First-principles data

crystal; symmetry; theory; result
intermetallic Ti3Re2Au; P4/mmm; r²SCAN; volume 15.6 Å³ per atom
intermetallic BaPdSn3; I4mm; r²SCAN; bulk modulus 61 GPa
NiSeO4; Cmcm; r2SCAN+U (on a learned potential's structures, which DFT didn't relax again where its forces were small, with any size correction from that potential's own relaxations); migration barrier for interstitial Cu along the easiest path 1.644 eV
ZrAuAl2; P4/mmm; r²SCAN; "shear modulus 69 GPa; Young's modulus 176 GPa"